DFT results

CuMo (space group Amm2), at the lattice parameters of MoAg by vdW-DF-cx → density of states within about 0.2 eV of the Fermi level 0.757 states/eV per atom
dicalcium cuprate (Ca2CuO3) (space group Immm), (100) plane strained biaxially by +2% by HSE06 → density of states within about 0.2 eV of the Fermi level 0.089 states/eV per atom, energy relative to the unstrained cell 10.98 meV/atom, mean in-plane stress, positive in tension 6.783 GPa
B2Ir2LaN (space group I4/mmm) by PBEsol → density of states within about 0.2 eV of the Fermi level 0.191 states/eV per atom, shear modulus (Hill average) 100.1 GPa, Young's modulus (Hill average) 264.3 GPa, elastic constant C11 354.2 GPa, elastic constant C12 188.8 GPa, elastic constant C13 189.9 GPa
PtZn2 (space group P-3m1) by PBEsol → density of states within about 0.2 eV of the Fermi level 0.403 states/eV per atom, mean Fermi velocity 7.993 10⁵ m/s
As2BaSr (space group P-6m2), at the lattice parameters of BaCaAs2 by LDA → density of states within about 0.2 eV of the Fermi level 0.133 states/eV per atom
IrNi5 (space group Cmmm), (010) plane strained biaxially by -1.5% by HSE06 (remark: doubtful: the cell isn't fully relaxed) → density of states within about 0.2 eV of the Fermi level 0.244 states/eV per atom, spin polarisation near the Fermi level -2.16 %, largest spin moment on one atom 1.042 μB, energy relative to the unstrained cell 3.677 meV/atom, mean in-plane stress, positive in tension -2.622 GPa
AuLaN (space group P4/nmm) by TPSS → density of states within about 0.2 eV of the Fermi level 0.322 states/eV per atom
BaInZn3 (space group I4mm) by r²SCAN+SOC → density of states within about 0.2 eV of the Fermi level 0.552 states/eV per atom